Calculated properties

Calculations on gaseous BCl3 (N2 bath gas at 100 Pa, reactant at 10 Pa) with unimolecular rate theory on PBE0-D3(BJ) (remark: the same calculation in ωB97M-V missed its lab check on main-group rates) yield a log10 of an upper bound on the total one-step unimolecular decomposition rate in s⁻¹ (100 °C) of -54.2, a log10 of an upper bound on the total one-step unimolecular decomposition rate in s⁻¹ (200 °C) of -40.0, a log10 of an upper bound on the total one-step unimolecular decomposition rate in s⁻¹ (300 °C) of -30.8 and a log10 of an upper bound on the total one-step unimolecular decomposition rate in s⁻¹ (400 °C) of -24.5.
With B3LYP-D4/C-PCM, we obtain for the transition state in the aqueous cleavage of the Si-N bond of Si(NH2)-NH at a corner of the cage Si4(NH)6, whose other corners bear H (a cluster model of silicon nitride) by HF with H3O⁺ (3 further explicit waters, etchant at 1 mol/L, its parts already together, direct path with no adduct; at this point: Si-F forms, Si-N breaks and 2 H transfers) a Si-N distance (bond to the leaving group) of 1.922 Å, a magnitude of the imaginary frequency of 126 cm-1, a Si-F distance (forming bond) of 2.424 Å and an angle between the forming bond and the bond to the leaving group of 173 degrees.
Calculations on dissociative electron capture by gaseous AgCl(NH3) to form atomic chlorine and Ag(NH3)⁻ (a loose cluster of fragments) with PBE0-D3(BJ)//ωB97X-D3(BJ) (remark: not checked against measurements) yield a thermochemical threshold energy at 0 K of 3.00 eV.
Calculations on Hf2SnC MAX phase [P63/mmc, no. 194] (r2SCAN lattice parameters and atomic positions) with PBEsol + Boltzmann transport with a constant mean free path (remark: the same calculation in r2SCAN missed its lab check) yield an ordinary weak-field Hall coefficient at 295 K (negative if electron-like) (field along a) of -1.37 ×10⁻¹⁰ m³/C, an ordinary weak-field Hall coefficient at 295 K (negative if electron-like) (field along c) of -1.46 ×10⁻¹⁰ m³/C and an ordinary weak-field Hall coefficient at 295 K (negative if electron-like) (averaged over directions) of -1.40 ×10⁻¹⁰ m³/C.
Calculations on As_{i} in GaAs (charge +1, atom: As with 1 Ga at 2.30 Å and 2 As at 2.43 Å, part of the defect) with r²SCAN ΔSCF (remark: such values missed their lab check; one k-point can split like atoms by about 0.3 eV) yield a core-level As 3d binding-energy shift (relative to the perfect crystal) of 0.38 eV, an initial-state part of the As 3d shift (relative to the perfect crystal) of 0.42 eV and a final-state (screening) part of the As 3d shift (relative to the perfect crystal) of -0.04 eV.
With CCSD(T)//ωB97X-D3(BJ), we obtain for I⁺ fragment ion production via e⁻ + ZrI2 → ZrI + I⁺ + 2e⁻ in the gas phase (remark: not checked against measurements; includes a large, rough spin-orbit shift; a ground state's spin is unsure) a thermochemical threshold energy at 0 K of 14.22 eV.
With rev-vdW-DF2//r²SCAN+rVV10, we obtain for the etch step (*Si)2(*SiH)GeH + HF(g) → (*Si)(*SiH)GeHF + *SiH (HF breaking the Ge-Si back bond) on 2×1-reconstructed Si0.5Ge0.5(100) surface, one H per dimer atom (initial bond lengths at one Ge site: Ge–H 1.54 Å, Ge–Si 2.40, 2.41, 2.44 Å, cell area 1.22 nm²) (remark: r2SCAN+rVV10 missed its lab check on barriers; a lower path may exist; one random arrangement of the alloy) an activation barrier (from the adsorbed state) of 1.71 eV, a transition-state energy (relative to the separated reactants) of 1.52 eV, a reverse barrier of 1.23 eV and an overall barrier (largest rise from any state to a later one) of 1.71 eV.
With r²SCAN+rVV10, we obtain for O-deficient, Mg-doped monoclinic HfO2 (P21/c), 9.38% of cation sites holding Mg and 4.69% of O sites empty for charge neutrality (relaxed lattice parameters and positions (zero stress), one Hf29Mg3O61 SQS, no configurational averaging) a mean Bader charge of Mg of 1.77 e, a mean Bader charge of Hf of 2.71 e and a mean Bader charge of O of -1.38 e.
Calculations on B_{N} in AlN (defect charge +4, off-center B resembling an interstitial next to a vacancy, scattering by free carriers excluded, 1e20 defects per cm³, mean over crystal directions) with PBEsol (partly with r²SCAN force constants) + T-matrix and Boltzmann transport (remark: the same calculation in r2SCAN missed its lab check on dopants that give free carriers; the defect's scattering is probably a little low) yield a lattice thermal conductivity at 300 K (with only the defect's force-constant change) of 98.2 W/(m K).
With BEEF-vdW + harmonic transition-state theory on rescaled rev-vdW-DF2 geometries and vibrations, we obtain for inward oxygen diffusion at Mo3Si(110) (Si-terminated) (adsorbed oxygen at 4.4 atoms per nm² (3 per cell), only the most loosely bound atom leaving the adlayer, from its most favorable surface site to its most favorable site at most 2.15 Å below the surface) (remark: not checked against measurements; the saddle leads to a state with a displaced host atom) a log10 of the rate constant in s⁻¹ (200 °C) of -6.1, a log10 of the rate constant in s⁻¹ (300 °C) of -2.8 and a log10 of the rate constant in s⁻¹ (400 °C) of -0.4.
Calculations on the etch step *ReO3 + *F → ReO3F(g) (the Re is an adatom, and takes F from the terrace) on Re(0001) with 8.6 F per nm² on its terrace (1.05 nm² cell) with rev-vdW-DF2//r²SCAN+rVV10 (remark: not checked against measurements) yield a reaction energy (to the adsorbed product in its lowest form found) of 0.16 eV.
With r²SCAN+rVV10, we obtain for O-deficient, Sb-doped monoclinic HfO2 (P21/c), 18.8% of cation sites holding Sb and 4.69% of O sites empty for charge neutrality (relaxed lattice parameters and positions (zero stress), one Hf26Sb6O61 SQS, no configurational averaging) a mean Born effective charge of Sb of 4.10 e, a mean Born effective charge of Hf of 5.24 e and a mean Born effective charge of O of -2.64 e.
With r²SCAN+rVV10, we obtain for Se-substitutional H in freestanding ML 1T-HfSe2 (remark: a shallow level, mostly set by the cell's size; depends on the cell's size; such values missed their lab check) a transition level above valence band (+1/0) of 0.76 eV, a transition level below conduction band (+1/0) of 0.19 eV and a transition level relative to the vacuum level (+1/0) of -5.14 eV.
Calculations on an O atom (bonded to 1 In and 2 Ga at 1.85 to 2.10 Å) in a-InGaZnO4 (cooling rate 3 K/ps) (defect-free, melt-quenched sample 5) with r2SCAN (remark: such values missed their lab check; a learned potential made the glass) yield a quadrupole coupling C_Q of ¹⁷O of 3.13 MHz and a field-gradient asymmetry η of 0.36.
Calculations on (benzene)(1,3-cyclohexadiene)ruthenium adsorbed on β-Si3N4(0001) with 6.0 F and 6.0 NH per nm² (molecularly adsorbed at 0.67 per nm²) with r²SCAN+rVV10 yield a shortest nonbonded distance from adsorbate H to surface H of 2.06 Å, a largest change in Ru-C bond length on adsorption of 0.041 Å and a largest change in C-C bond length on adsorption of 0.010 Å.
Calculations on H_{i} in Ge (net magnetization 0 μB (q = +1), 1 μB (q = 0)) with DD-r²SCAN (remark: one charge is never the lowest (negative U); depends on the cell's size; such values missed their lab check) yield an emission width at 0 K (electron capture at charge +1) of 0.03 eV and an emission width at 0 K (hole capture at charge 0) of 0.05 eV.
With RPBE, we obtain for Cl in place of Al at the RuAl(110) / TiN(111) (N-terminated) coincidence interface (one impurity atom per 1.64 nm², near-coincidence match of 13:21 surface cells, in-plane rotation 11.3°, misfit accommodated by straining TiN 1.7% and -1.2%) (remark: not checked against measurements; an idealized interface, with no sites tried inside the TiN) a segregation energy from a substitutional site in bulk RuAl (negative if bound) (most stable site) of -1.30 eV.
With scalar-relativistic r²SCAN, we obtain for an isolated pair of neutral Cl and Sr atoms (lowest electronic state found, spin-unrestricted) a net number of unpaired spins (1.1 Å apart) of 3, a net number of unpaired spins (1.2 Å apart) of 1, a net number of unpaired spins (1.3 Å apart) of 1, a net number of unpaired spins (1.4 Å apart) of 1, a net number of unpaired spins (1.5 Å apart) of 1 and a net number of unpaired spins (1.6 Å apart) of 1.
Calculations on a surface O atom (bonded to 2 Ru, and to Mo of the adsorbate; 0.4 Å above the adsorbate-free surface's top heavy atom) beside reacted MoO2Cl2 (split into ClMoO2 (on O and Ru) and Cl (on Ru)) on 0.25 ML O(hcp)/Ru(0001)-(2×2) (coverage 0.99 × 10¹⁴ cm⁻²) with r²SCAN on r²SCAN+rVV10 geometries (remark: other products may be lower) yield a Bader charge of O (ground state) of -0.97 e and a Bader charge of O (with the core hole, counting its charge) of -0.70 e.
Calculations on the gas-phase dissociative electron attachment e⁻ + FeCp(NH2) → FeCp⁻ + NH2 with ωB97M-V//ωB97X-D3(BJ) (remark: not checked against measurements) yield a thermochemical threshold energy at 0 K of 2.91 eV.
Calculations on the reaction [C2H5O]* + HfCl4 → Cl* + [C2H5O]HfCl3* at a full inhibitor layer of ethanol (bound by EtOH + OH* → C2H5O* + H2O; 4.5 per nm²) on hydroxylated m-ZrO2(-111), bridging OH coverage 4.5 nm⁻² (supercell area 1.33 nm², p_gas = 10 Pa) with transition-state theory on rev-vdW-DF2//r²SCAN+rVV10 (remark: not checked against measurements; from a constrained structure, not a true saddle; with estimated vibrations) yield a log10 of the rate constant of the reaction from the adsorbed state in s⁻¹ (250 °C) of 11.0 and a log10 of the reaction probability per collision (250 °C) of -3.3.
With B2GP-PLYP-D3(BJ)//ωB97X-D3(BJ), we obtain for PH2(SiH3) → PH(SiH3) + H (gas phase) (remark: not checked against measurements) a bond dissociation energy at 0 K of 3.36 eV.
With HSE06-D3(BJ)//r²SCAN+rVV10, we obtain for the reaction Hf* + 4 F* + Al(CH3)3(g) → Hf vacancy + HfF3(CH3)(g) + AlF(CH3)2(g) at a top Hf atom (originally bonded to already come out onto the surface, 6.3 Å from its site, and has 6 F) on fluorinated (-111) facet of m-HfO2 carrying 18.3 F per square nanometre (restructured surface, 1.31 nm² supercell) (remark: r2SCAN+rVV10 missed its lab check on which materials etch; the surface has many rebuilt forms, and lower ones may exist; the surface is metastable, as it has a lower form) an overall reaction energy per atom removed of 2.75 eV.
Calculations on the reaction Bi (second layer) + Si (top layer) → Bi (top layer) + Si (second layer) (direct exchange between the top two layers; the two bonded atoms swap places directly, with no adatom or vacancy to help) on clean Si(001)-(2×1) surface, ε_xx = ε_yy = −3.0% (A = 2.22 nm² per surface cell) with r²SCAN+rVV10 (remark: not checked against measurements) yield a reaction energy of -1.80 eV.
Calculations on the loss of one Cl atom from adsorbed AlH2Cl to the Al/Co-terminated CoAl(110) surface, leaving AlH2* and Cl* with RPBE//rev-vdW-DF2 (remark: this method puts whole depositions too far uphill) yield a reaction energy (each species adsorbed separately) of 0.76 eV.
With HSE06-D3(BJ)//r²SCAN+rVV10, we obtain for the reaction Si2H6(g) → SiH3* + SiH3* (dissociative adsorption) at the two atoms of one dimer (bare Si and bare Si) on Si(001)-(2×1):H surface, apart from the reacting sites (A = 2.36 nm² per surface cell) (remark: not checked against measurements) an adsorption energy before reaction (negative if bound) of -0.64 eV and a reaction energy (from the separated reactants to the product) of -2.89 eV.
Calculations on the gas-phase conversion of SiH2I2 to SiH2IOCHO via protonolysis by HCOOH with release of HI with ωB97M-V//ωB97X-D3(BJ) yield a reaction enthalpy at 298 K of -9.9 kJ/mol, a Gibbs energy of reaction at 100 °C and 1 bar of -5.3 kJ/mol, a Gibbs energy of reaction at 200 °C and 1 bar of -4.1 kJ/mol, a Gibbs energy of reaction at 300 °C and 1 bar of -3.1 kJ/mol and a Gibbs energy of reaction at 400 °C and 1 bar of -2.1 kJ/mol.
Calculations on a surface Cu atom (bonded to 9 Cu, and to O of the adsorbate; 0.1 Å above the adsorbate-free surface's top heavy atom; one of 3 alike) beside adsorbed atomic O on Cu(111) (clean surface) (coverage 1.14 × 10¹⁴ cm⁻²) with r²SCAN on r²SCAN+rVV10 geometries yield a Bader charge of Cu (ground state) of 0.25 e and a Bader charge of Cu (with the core hole, counting its charge) of 0.72 e.
With r2SCAN, we obtain for He_{i} in W [Im-3m, no. 229] (energetically preferred site, He with 4 neighboring W) a shortest He-W distance of 1.93 Å and a distance of He from the nearest ideal W site of 1.77 Å.
Calculations on the gas-phase reaction BMe2(NMe2) → BMe2 + NMe2 with a collision-limit estimate on ωB97M(2)//PBE0-D3(BJ) (remark: not checked against measurements) yield a log10 of an upper bound on the high-pressure rate constant in s⁻¹ (200 °C) of -37.6, a log10 of an upper bound on the high-pressure rate constant in s⁻¹ (300 °C) of -27.5 and a log10 of an upper bound on the high-pressure rate constant in s⁻¹ (400 °C) of -20.4.
Calculations on the gas-phase dissociative ionization e⁻ + AlMe2Et → AlMeEt⁺ + CH3 + 2 e⁻ with PBE0-D3(BJ)//ωB97X-D3(BJ) (remark: not checked against measurements) yield a thermochemical threshold energy at 0 K of 9.50 eV.
With LAK on r²SCAN geometries, we obtain for germanium-doped P6₃mc GaN with 2.08% substitution on the gallium sublattice (9.2×10²⁰ dopant atoms/cm³) (neutral dopants in a periodic supercell, undoped r2SCAN lattice parameters, without SOC) (remark: not checked against measurements) a shift of the valence band edge on doping (aligned at the host's cores) of -0.037 eV, a spectral weight kept by the valence band edge of 98 %, a share of the valence band edge on Ge of 0.1 %, a shift of the conduction band edge on doping (aligned at the host's cores) of -0.085 eV, a spectral weight kept by the conduction band edge of 99 % and a share of the conduction band edge on Ge of 1.7 %.